{"formula": "N dopant at the O site of amorphous In-Zn-O with cation ratio In:Zn = 5:1", "case": "at an O site originally bonded to Zn at 1.87 Å, Zn at 1.91 Å, In at 2.03 Å", "xc": "HISS", "remark": "a learned potential made the glass; not checked against measurements, and a related check on crystals missed; one site in one model", "O-vacancy filling reaction energy vs. ½N₂ (q_empty = 0, q_filled = -1, EF at CBM, favorable below zero) [eV]": 1.15, "O-vacancy filling reaction energy vs. ½N₂ (q_empty = +2, q_filled = -1, EF at CBM, favorable below zero) [eV]": 0.91}
{"formula": "F dopant at the O site of amorphous Ga-Zn-O with cation ratio Ga:Zn = 1:1", "case": "at an O site originally bonded to Ga at 1.84 Å, Ga at 1.89 Å, Zn at 1.91 Å", "xc": "r2SCAN", "remark": "a learned potential made the glass; not checked against measurements; one site in one model; includes a lasting rearrangement of the glass", "O-vacancy filling reaction energy vs. ½F₂ (q_empty = 0, q_filled = +1, EF at CBM, favorable below zero) [eV]": -4.08, "O-vacancy filling reaction energy vs. ½F₂ (q_empty = +2, q_filled = +1, EF at CBM, favorable below zero) [eV]": -4.94}
{"formula": "fluorine incorporated in place of oxygen in the amorphous InGaZnO₄ network", "case": "at an O site originally bonded to Ga at 1.89 Å, Ga at 1.89 Å, In at 2.20 Å", "xc": "HISS", "remark": "a learned potential made the glass; not checked against measurements; one site in one model", "O-vacancy filling reaction energy vs. ½F₂ (q_empty = 0, q_filled = +1, EF at CBM, favorable below zero) [eV]": -4.77, "O-vacancy filling reaction energy vs. ½F₂ (q_empty = +2, q_filled = +1, EF at CBM, favorable below zero) [eV]": -4.68}
{"formula": "Cl on O's site in amorphous In-Ga-Zn oxide (In:Ga:Zn = 3:1:1)", "case": "at an O site originally bonded to Zn at 2.00 Å, Zn at 2.06 Å, In at 2.12 Å, In at 2.21 Å", "xc": "r2SCAN", "remark": "a learned potential made the glass; not checked against measurements; one site in one model", "O-vacancy filling reaction energy vs. ½Cl₂ (q_empty = 0, q_filled = +1, EF at CBM, favorable below zero) [eV]": -2.75, "O-vacancy filling reaction energy vs. ½Cl₂ (q_empty = +2, q_filled = +1, EF at CBM, favorable below zero) [eV]": -1.96}
{"formula": "Cl on O's site in amorphous In-Ga-Zn oxide (In:Ga:Zn = 1:1:2)", "case": "at an O site originally bonded to Zn at 1.98 Å, In at 2.11 Å, Zn at 2.13 Å, In at 2.21 Å", "xc": "HISS", "remark": "a learned potential made the glass; not checked against measurements; one site in one model", "O-vacancy filling reaction energy vs. ½Cl₂ (q_empty = 0, q_filled = +1, EF at CBM, favorable below zero) [eV]": -1.77, "O-vacancy filling reaction energy vs. ½Cl₂ (q_empty = +2, q_filled = +1, EF at CBM, favorable below zero) [eV]": -3.11}
{"formula": "chlorine incorporated in place of oxygen in an amorphous oxide of In, Ga and Zn in the atomic ratio 4:2:3", "case": "mean over sites", "xc": "HISS", "remark": "a learned potential made the glass; not checked against measurements", "O-vacancy filling reaction energy vs. ½Cl₂ (q_empty = 0, q_filled = +1, EF at CBM, favorable below zero) [eV]": -1.58, "O-vacancy filling reaction energy vs. ½Cl₂ (q_empty = +2, q_filled = +1, EF at CBM, favorable below zero) [eV]": -1.90}
{"formula": "Cl dopant at the O site of amorphous In-Ga-O with cation ratio In:Ga = 2:1", "case": "at an O site originally bonded to In at 2.08 Å, In at 2.14 Å, In at 2.15 Å, In at 2.40 Å", "xc": "DD-PBE0", "remark": "a learned potential made the glass; not checked against measurements; one site in one model", "O-vacancy filling reaction energy vs. ½Cl₂ (q_empty = 0, q_filled = +1, EF at CBM, favorable below zero) [eV]": -0.76, "O-vacancy filling reaction energy vs. ½Cl₂ (q_empty = +2, q_filled = +1, EF at CBM, favorable below zero) [eV]": -1.08}
{"formula": "fluorine incorporated in place of oxygen in an amorphous oxide of In, Ga and Zn in the atomic ratio 1:2:1", "case": "at an O site originally bonded to Ga at 1.84 Å, Ga at 1.93 Å, In at 2.10 Å, Zn at 2.30 Å", "xc": "HSE06", "remark": "a learned potential made the glass; not checked against measurements; one site in one model", "O-vacancy filling reaction energy vs. ½F₂ (q_empty = 0, q_filled = +1, EF at CBM, favorable below zero) [eV]": -3.59, "O-vacancy filling reaction energy vs. ½F₂ (q_empty = +2, q_filled = +1, EF at CBM, favorable below zero) [eV]": -4.33}
{"formula": "fluorine incorporated in place of oxygen in the amorphous Ga₂O₃ network", "case": "at an O site originally bonded to Ga at 1.81 Å, Ga at 1.87 Å, Ga at 1.92 Å", "xc": "r2SCAN", "remark": "a learned potential made the glass; not checked against measurements; one site in one model", "O-vacancy filling reaction energy vs. ½F₂ (q_empty = 0, q_filled = +1, EF at CBM, favorable below zero) [eV]": -4.04, "O-vacancy filling reaction energy vs. ½F₂ (q_empty = +2, q_filled = +1, EF at CBM, favorable below zero) [eV]": -4.75}
{"formula": "fluorine incorporated in place of oxygen in an amorphous oxide of In, Ga and Zn in the atomic ratio 1:3:6", "case": "mean over sites", "xc": "r2SCAN", "remark": "a learned potential made the glass; not checked against measurements", "O-vacancy filling reaction energy vs. ½F₂ (q_empty = 0, q_filled = +1, EF at CBM, favorable below zero) [eV]": -4.53, "O-vacancy filling reaction energy vs. ½F₂ (q_empty = +2, q_filled = +1, EF at CBM, favorable below zero) [eV]": -4.52}
{"formula": "F dopant at the O site of amorphous In-Zn-O with cation ratio In:Zn = 1:5", "case": "at an O site originally bonded to Zn at 1.96 Å, Zn at 1.98 Å, Zn at 2.00 Å, In at 2.23 Å", "xc": "HSE06 (relaxed in HSE06)", "remark": "a learned potential made the glass; not checked against measurements; one site in one model", "O-vacancy filling reaction energy vs. ½F₂ (q_empty = 0, q_filled = +1, EF at CBM, favorable below zero) [eV]": -4.49, "O-vacancy filling reaction energy vs. ½F₂ (q_empty = +2, q_filled = +1, EF at CBM, favorable below zero) [eV]": -4.71}
{"formula": "F dopant at the O site of amorphous Ga-Zn-O with cation ratio Ga:Zn = 1:2", "case": "at an O site originally bonded to Ga at 1.83 Å, Ga at 1.85 Å, Zn at 1.99 Å", "xc": "DD-PBE0", "remark": "a learned potential made the glass; not checked against measurements; one site in one model", "O-vacancy filling reaction energy vs. ½F₂ (q_empty = 0, q_filled = +1, EF at CBM, favorable below zero) [eV]": -3.44, "O-vacancy filling reaction energy vs. ½F₂ (q_empty = +2, q_filled = +1, EF at CBM, favorable below zero) [eV]": -6.03}
{"formula": "nitrogen incorporated in place of oxygen in an amorphous oxide of In, Ga and Zn in the atomic ratio 2:1:2", "case": "at an O site originally bonded to Ga at 1.78 Å, Ga at 1.91 Å, In at 2.15 Å", "xc": "DD-PBE0", "remark": "a learned potential made the glass; not checked against measurements, and a related check on crystals missed; one site in one model", "O-vacancy filling reaction energy vs. ½N₂ (q_empty = 0, q_filled = -1, EF at CBM, favorable below zero) [eV]": 0.95, "O-vacancy filling reaction energy vs. ½N₂ (q_empty = +2, q_filled = -1, EF at CBM, favorable below zero) [eV]": 0.62}
{"formula": "N on O's site in amorphous Ga-Zn oxide (Ga:Zn = 2:1)", "case": "at an O site originally bonded to Ga at 1.85 Å, Ga at 1.90 Å, Ga at 1.90 Å", "xc": "HSE06", "remark": "a learned potential made the glass; not checked against measurements, and a related check on crystals missed; one site in one model", "O-vacancy filling reaction energy vs. ½N₂ (q_empty = 0, q_filled = -1, EF at CBM, favorable below zero) [eV]": -0.73, "O-vacancy filling reaction energy vs. ½N₂ (q_empty = +2, q_filled = -1, EF at CBM, favorable below zero) [eV]": -2.26}
{"formula": "Cl dopant at the O site of amorphous Ga-Zn-O with cation ratio Ga:Zn = 1:5", "case": "at an O site originally bonded to Zn at 1.82 Å, Zn at 2.05 Å, Zn at 2.12 Å, Zn at 2.18 Å", "xc": "HSE06", "remark": "a learned potential made the glass; not checked against measurements; one site in one model", "O-vacancy filling reaction energy vs. ½Cl₂ (q_empty = 0, q_filled = +1, EF at CBM, favorable below zero) [eV]": -1.90, "O-vacancy filling reaction energy vs. ½Cl₂ (q_empty = +2, q_filled = +1, EF at CBM, favorable below zero) [eV]": -2.41}
{"formula": "nitrogen incorporated in place of oxygen in an amorphous oxide of In, Ga and Zn in the atomic ratio 5:1:6", "case": "mean over sites", "xc": "DD-PBE0", "remark": "a learned potential made the glass; not checked against measurements, and a related check on crystals missed", "O-vacancy filling reaction energy vs. ½N₂ (q_empty = 0, q_filled = -1, EF at CBM, favorable below zero) [eV]": 0.93, "O-vacancy filling reaction energy vs. ½N₂ (q_empty = +2, q_filled = -1, EF at CBM, favorable below zero) [eV]": 0.44}